Calculated properties

Ge, substitutional Y atom, at the measured lattice, charge 0, spin 1/2, about C3v symmetry by hybrid DFT (HSE06) (remark: this charge is never the stable one; probably depends on the cell's size; sensitive to the k-mesh) => net spin magnetization summed over all Ge sites 0.99 electrons, net spin magnetization summed over all Y sites 0.01 electrons